{"formula": "KU2O6", "sg": "P4/nmm", "xc": "r2SCAN+U", "density [g/cm³]": 6.68, "energy above competing phases [meV/atom]": 33}
{"formula": "K3NaTh2O6", "sg": "C2/c", "xc": "r²SCAN", "density [g/cm³]": 5.45, "energy above competing phases [meV/atom]": 1, "cohesive energy [eV/atom]": 5.53}
{"formula": "UCuGa", "sg": "P6_3/mmc", "xc": "r²SCAN", "magnetic moment [μB per atom]": 0.00}
{"formula": "2H-BaMnO3", "sg": "P63/mmc", "xc": "r2SCAN+U", "density [g/cm³]": 5.83, "energy above competing phases [meV/atom]": -26, "experiment": "BaMnO3 (β, hexagonal, P63/mmc): density = 6.07 g/cm³ (pycnometry)"}
{"formula": "Sr3CrO5", "sg": "P6_3mc", "xc": "r2SCAN+U", "formation energy [eV per atom]": -2.83}
{"formula": "Cs2NdBiO5", "sg": "Imma", "xc": "r²SCAN", "mass that the first step gives off as O2 [%]": 1.5}
{"formula": "Rb2KInF6", "sg": "Fm-3m", "xc": "PBE0", "magnetic moment [μB per atom]": 0.00}
{"formula": "BaAgO2Cl", "sg": "Fmmm", "xc": "r2SCAN+rVV10", "calculated band gap [eV]": 1.32}
{"formula": "Ni2As", "sg": "P-62m", "xc": "r²SCAN", "density [g/cm³]": 8.70, "cohesive energy [eV/atom]": 4.27, "states at Fermi level [per eV per atom]": 0.68}
{"formula": "CaMgSi", "sg": "Pnma", "case": "element: H", "xc": "r²SCAN", "mean binding energy of the H that fills it [eV]": 0.02}
{"formula": "VN4Br2", "sg": "I4/mmm", "xc": "r2SCAN+rVV10", "largest atomic moment [μB]": 1.77, "magnetisation [T]": 0.00, "lead of parallel spins over the best other order [meV per magnetic atom]": -22}
{"formula": "NaB2F7", "sg": "C2", "xc": "GGA-PBE", "volume [Å³ per atom]": 14.5}
{"formula": "ordered Hg0.5Cd0.5S", "sg": "P-4m2", "xc": "r²SCAN", "formation energy [eV per atom]": -0.50}
{"formula": "Hf3Cu2AuIn3", "sg": "I-4m2", "xc": "r²SCAN", "density [g/cm³]": 10.87, "cohesive energy [eV/atom]": 4.48, "states at Fermi level [per eV per atom]": 0.05}
{"formula": "cesium manganese chloride", "sg": "P6_3/mmc", "xc": "r2SCAN+U", "density [g/cm³]": 3.35, "energy above competing phases [meV/atom]": -22, "experiment": "CsMnCl3 (CsMnCl3 I (rhombohedral, 9-layer), R-3m): density = 3.48 g/cm³ (immersion)"}
{"formula": "YbAlSi", "sg": "P-6m2", "xc": "r²SCAN", "bulk modulus [GPa]": 68}
{"formula": "perovskite potassium cobalt fluoride", "sg": "Pm-3m", "xc": "r2SCAN+U", "density [g/cm³]": 3.83, "energy above competing phases [meV/atom]": -28, "experiment": "density = 3.82 g/cm³ (perovskite)"}
{"formula": "GdHSe", "sg": "P-6m2", "xc": "r²SCAN", "bulk modulus [GPa]": 85}
{"formula": "Tl4TaS4I", "sg": "P6_3", "xc": "r2SCAN+rVV10", "formation energy [eV per atom]": -0.69}
{"formula": "Cs3V2Br7", "sg": "Cmmm", "xc": "r²SCAN", "density [g/cm³]": 4.17, "energy above competing phases [meV/atom]": 25, "cohesive energy [eV/atom]": 3.42}
{"formula": "CsNaCuSe3", "sg": "P-62m", "xc": "r²SCAN", "formation energy [eV per atom]": -0.64}
{"formula": "CsMn3O6", "sg": "Cm", "xc": "r²SCAN", "formation energy [eV per atom]": -2.08}
{"formula": "LiNiVF7", "sg": "C2", "xc": "r2SCAN+U", "energy above competing phases [meV/atom]": 20}
{"formula": "MnSnF6", "sg": "Fm-3m", "xc": "r²SCAN", "formation energy [eV per atom]": -2.81}
{"formula": "CaMg9O10", "sg": "Pmmm", "xc": "GGA-PBEsol", "formation energy [eV per atom]": -2.75}
{"formula": "KMn3AsTe2", "sg": "Immm", "xc": "r²SCAN", "formation energy [eV per atom]": -0.72}
{"formula": "CoRuSbO6", "sg": "P42nm", "xc": "r2SCAN+U", "magnetic moment [μB per atom]": 0.00}
{"formula": "TiTa2GaC2", "sg": "P6_3/mmc", "case": "spin-paired calculation", "xc": "GGA-PBE", "volume [Å³ per atom]": 13.0}
{"formula": "LiSrCl3", "sg": "P6_3/mmc", "xc": "r2SCAN+rVV10", "formation energy [eV per atom]": -2.47}
{"formula": "pyrochlore gadolinium titanate", "xc": "r²SCAN", "density [g/cm³]": 6.58, "energy above competing phases [meV/atom]": -7, "cohesive energy [eV/atom]": 6.98, "experiment": "density = 6660 kg/m³"}
{"formula": "thulium oxyiodide", "sg": "P4/nmm", "xc": "GGA-PBE", "density [g/cm³]": 6.62, "energy above competing phases [meV/atom]": -80}
{"formula": "TiMn5Cu3Sn", "sg": "Cm", "xc": "r2SCAN+rVV10", "density [g/cm³]": 7.27, "cohesive energy [eV/atom]": 3.85, "states at Fermi level [per eV per atom]": 0.338}